[PBE0@PBE] KO4I (I41/a), (001) surface, 6.5 Å film: E_vac − E_VBM = 9.49 eV